Formula  Symmetry  Case  Theory  Remark  Result
NbS2  -  neutral Nb vacancy in a sheet, 36-atom cell  WC  doubtful  near-Fermi-level density of states (DOS, window half-width ≈ 0.4 eV) 0.646 states/eV per atom
Zr3NbN4  No. 139  Vac_Zr^0 (site 2 of 3), periodic cell with 32 atoms  r2SCAN+rVV10  -  near-Fermi-level density of states (DOS, window half-width ≈ 0.4 eV) 0.389 states/eV per atom
Ti2CN  No. 123  Vac_Ti^0 (next to 4 C and 2 N), periodic cell with 32 atoms  PBEsol  -  near-Fermi-level density of states (DOS, window half-width ≈ 0.4 eV) 0.283 states/eV per atom
MnInAl  No. 69  Ge_Al, 12.5% Ge doping  PBEsol  -  near-Fermi-level density of states (DOS, window half-width ≈ 0.4 eV) 0.629 states/eV per atom; near-E_F spin polarization -12.82 %; M_tot per cell 11.37 μB; largest single-site spin moment (m_max) 1.740 μB
cubic trivanadium silicide  -  Mo_V, 1 out of 24  r²SCAN  -  near-Fermi-level density of states (DOS, window half-width ≈ 0.4 eV) 1.145 states/eV per atom
WTi3Si3Ge  Pm  neutral Si vacancy (next to 4 Ge, 2 Si, 4 Ti and 2 W), 32-atom cell  PBE  -  near-Fermi-level density of states (DOS, window half-width ≈ 0.4 eV) 0.714 states/eV per atom
Co2P (dicobalt phosphide)  No. 139  Vac_Co^0, 24-atom simulation cell, +1.5% equibiaxial strain parallel to (001)  PBEsol  -  near-Fermi-level density of states (DOS, window half-width ≈ 0.4 eV) 0.632 states/eV per atom
Hf3W3Sb2  No. 155  -  PBEsol  -  near-Fermi-level density of states (DOS, window half-width ≈ 0.4 eV) 0.535 states/eV per atom
WMoAl10  No. 149  Ga_Al (site 2 of 5), 1 out of 30  PBEsol  -  near-Fermi-level density of states (DOS, window half-width ≈ 0.4 eV) 0.189 states/eV per atom
HfPtSSe3  P3m1  I substituting for Se (site 1 of 3), 1 in 12  PBE+D3(BJ)  -  near-Fermi-level density of states (DOS, window half-width ≈ 0.4 eV) 0.221 states/eV per atom
Ge3Si2C3  No. 156  O_i^0, periodic cell with 32 atoms  PBE+D3(BJ)  -  near-Fermi-level density of states (DOS, window half-width ≈ 0.4 eV) 0.110 states/eV per atom
Nb2W2Se5Te3  No. 156  Vac_Se^0 (site 3 of 5), periodic cell with 36 atoms  rev-vdW-DF2  -  near-Fermi-level density of states (DOS, window half-width ≈ 0.4 eV) 0.461 states/eV per atom